Simulation summary

We ran HSE06 on a (010)-oriented surface of ordered Mg0.5Cd0.5S (Pna21) (8.1 Å film) and found that its calculated band gap E_g is 3.64 eV.
When Ge replacing Al (next to 3 Ag, 5 Al and 5 Cu) in AgCu2Al5 (Cm) (1 in 15) is calculated with r2SCAN, the lattice parameter a is 8.920 Å, the unit-cell edge length b is 2.842 Å, the cell parameter along the c axis is 9.533 Å, the ⟨d⟩ from the doped site to its 13 NNs is 2.821 Å and the relative change in volume per atom is 0.683 %.
When hexagonal perovskite BaNiO3 is calculated with HSE06, the calculated smallest valence-to-conduction band gap at the same k-point is 3.355 eV.
When a (001)-oriented surface of Cs2PbCl2Br2 (I4/mmm) (8.9 Å film) is calculated with r2SCAN, the ionization energy is 5.22 eV.
We ran HSE06 on Ba2Pt (R-3m) (remark: doubtful: it includes the strain energy of another functional's geometry) and found that its formation energy from the elements is -0.71 eV per atom.
When Ag4SiCO6 (Pm) is calculated with HSE06, the calculated band gap E_g is 1.33 eV.
When a (010) thin film of Ru2PtGa3 (about 13 Å thick ({110} on the underlying cubic axes), with Ir for the outermost Ru) is calculated with HSE06, the average DOS within approximately ±0.2 eV of the Fermi level is 0.173 states/eV per atom.
We ran HSE06 on Ni4SnSiO8 (F-43m) and found that its net magnetization is 0.57 μB/atom.
When a neutral vacant As site (8-fold site) in Sr2Ag4SbAs3 (P-4m2) (30-atom cell, from the pure elements) is calculated with PBEsol, the formation energy E_f is 0.38 eV.
When a neutral vacant As site (site 2 of 3) in Y6PAs5 (C2/m) (36-atom cell) is calculated with r2SCAN+D3(BJ)-ATM, the average DOS within approximately ±0.4 eV of the Fermi level is 0.177 states/eV per atom.
We ran PBEsol on a neutral vacant C site (site 2 of 3) in Ti6C5F (C2/m) (36-atom cell) and found that its average DOS within approximately ±0.4 eV of the Fermi level is 0.346 states/eV per atom.
We ran r2SCAN on a (0001)-oriented surface of Fe2Co2Al (R-3m) (12.3 Å film) and found that its average nearest-neighbour interatomic distance is 2.399 Å, its film thickness (nucleus to nucleus) is 11.28 Å and its smallest interatomic separation is 2.339 Å.
When a (110)-oriented surface of NbRhCoGa (F-43m) (6.4 Å film) is calculated with r2SCAN, the net magnetization is 0.22 μB/atom.
When Pt2GeSi (Pmma) is calculated with PBEsol, the average DOS within approximately ±0.2 eV of the Fermi level is 0.169 states/eV per atom.
When a neutral Ga-on-Pt antisite in SrPt3Ga2 (P6/mmm) (36-atom cell) is calculated with PBEsol, the average DOS within approximately ±0.4 eV of the Fermi level is 0.333 states/eV per atom.
We ran HSE06 on Pt2Zn4AlSi (P-6m2) and found that its average DOS within approximately ±0.2 eV of the Fermi level is 0.124 states/eV per atom.
We ran PET-OMAD-S (machine-learned potential) on Cd2SnSe3S (P1) and found that its V/N is 27.0 Å^3/atom.
When a neutral Ge antisite on the Sn site in ordered Sn0.4Ge0.6 (I41) (30-atom cell) is calculated with r2SCAN, the average DOS within approximately ±0.4 eV of the Fermi level is 0.040 states/eV per atom.
We ran PBEsol on a (11-20)-oriented surface of Ag2PdSn (P-6m2) (6.0 Å film) (remark: doubtful) and found that its average DOS within approximately ±0.2 eV of the Fermi level is 0.512 states/eV per atom.
When a (100)-oriented surface of LiZnPO4 (I-4) (11.8 Å film) is calculated with SCAN, the electron affinity χ is 3.62 eV.
We ran HSE06 on a neutral vacant vanadium site (site 2 of 2) in V5RuSi2 (P-4m2) (32-atom cell) and found that its average DOS within approximately ±0.4 eV of the Fermi level is 0.436 states/eV per atom.
We ran r2SCAN on Al2B3As3Sb2 (Imm2) and found that its average DOS within approximately ±0.2 eV of the Fermi level is 0.049 states/eV per atom.
We ran r2SCAN on a (11-20)-oriented surface of Fe2Co2Ni (R3m) (3.7 Å film) and found that its net magnetization is 2.16 μB/atom.
We ran r2SCAN+D3(BJ) on Br replacing S in SnGeSSe3 (P21/m) (1 in 4) and found that its lattice parameter a is 6.249 Å, its unit-cell edge length b is 3.707 Å, its ⟨d⟩ from the doped site to its 3 NNs is 2.897 Å and its relative change in volume per atom is 2.727 %.
When Sr2Rh4AgSn3 (P-4m2) is calculated with r2SCAN+SOC, the average DOS within approximately ±0.4 eV of the Fermi level is 0.433 states/eV per atom.
We ran r2SCAN on the (001) surface of Hf2TaGe6 (C222) (20.7 Å film) and found that its surface formation energy is 1.68 J m⁻².
We ran PET-OMAD-S (machine-learned potential) on a neutral Rh antisite on the Pt site in ScRhPtZn (F-43m) (32-atom cell, from the pure elements) and found that its formation energy E_f is 0.30 eV.
We ran r2SCAN+D4 on a 2D sheet of CdSbO2F (P21/m) (2 layers) and found that its electron affinity χ is 3.98 eV.
We ran HSE06 on Ca3LaRh4Sn8 (Cm) and found that its V/N is 22.4 Å^3/atom.
When a neutral vacant Cd site (site 3 of 3) in MgCd5Te6 (R3) (24-atom cell, from the pure elements) is calculated with r2SCAN+D3(BJ), the formation energy E_f is 3.13 eV.
We ran PBEsol on ordered Sn0.3125Si0.1875Ge0.5 (Pm) and found that its calculated E_LUMO − E_HOMO is 0.000 eV.
When a (110)-oriented surface of V5Mo3 (P4/mmm) (6.4 Å film) is calculated with PBEsol (remark: doubtful), the average DOS within approximately ±0.2 eV of the Fermi level is 1.122 states/eV per atom.